Calculations on the surface reaction Ru(PF3)5_ads → Ru(PF3)4_ads + PF3_ads on Ru(0001) with an O precoverage of 7.5 × 10¹⁴ atoms/cm² (1.59 nm² cell) with rev-vdW-DF2 yield a Ru-P distance in the transition state (breaking bond) of 3.21 Å, a magnitude of the transition state's imaginary frequency (rigid slab) of 55 cm-1, a net Bader charge on the adsorbate in the transition state of 0.42 e and a zero-point correction to the forward barrier of -0.03 eV.